| compound | system | method | remark | result |
|---|---|---|---|---|
| Cu on Ga's site near the interface of amorphous Al2O3 on amorphous InGaZnO4 | 1.9 Å into the amorphous InGaZnO4 from interface 1 | HISS | one site in one model; includes a wider rearrangement of the stack; its depth differs with its charge; the same calculation in HSE06 missed its lab check | Fermi level above the amorphous InGaZnO4 VBM at which charge states +2 and 0 have equal formation energy 1.80 eV |
| V_O+2H near the interface of a-SiO2 on a-InGaZnO4 (model 2) | 2.3 Å deep in a-InGaZnO4, measured from interface 1 | HSE06 hybrid DFT | one site in one model; a metastable level; the glass itself may hold the carrier; this method missed its lab check | Fermi level above the amorphous InGaZnO4 VBM at which charge states +1 and 0 have equal formation energy 2.13 eV |
| O vacancy with 2 added H atoms near the amorphous HfO2/amorphous InGaZnO4 interface | 0.0 Å deep in a-HfO2, measured from interface 1 | TASK | one site in one model; one charge is only metastable; the glass itself may hold the carrier; the passivant doesn't stay bonded at the defect; the defect moves or rebonds away from this site; includes a wider rearrangement of the stack; its depth differs with its charge; the same calculation in HSE06 missed its lab check | Fermi level above the amorphous InGaZnO4 VBM at which charge states +4 and +3 have equal formation energy 3.20 eV |